Simulation summary

Formula	System	Functional	Remark	Result
amorphous InGaZnO4 of low density (5.24 g/cm³)	O atom (bonded to 3 Zn; 3.30 Å from the defect) at an O vacancy holding one H (charge -1; as H on metal; the missing O was bonded to 1 Ga and 2 Zn; nearest metals Zn at 1.6 Å, Ga at 1.7 Å, Zn at 2.1 Å, Zn at 2.8 Å and Zn at 3.7 Å)	HSE06 on r2SCAN geometries	such values missed their lab check; a learned potential made the glass; it may ionize in a larger cell; metals trap two of the electrons, and in HSE06 such forms are almost never as stable as charge +1	¹⁷O quadrupole coupling constant (C_Q) 3.87 MHz
gaseous ScCl2	name: scandium dichloride	binary-encounter-Bethe (BEB) theory on Hartree-Fock orbitals with an ωB97M-V threshold	not checked against measurements; Hartree-Fock's electronic state may differ from DFT's	total electron impact ionisation cross-section at 50 eV 10.0 Å²; total electron impact ionisation cross-section at 70 eV 10.3 Å²; total electron impact ionisation cross-section at 100 eV 9.88 Å²; total electron impact ionisation cross-section at 200 eV 7.67 Å²; total electron impact ionisation cross-section at 500 eV 4.43 Å²; total electron impact ionisation cross-section at 1000 eV 2.67 Å²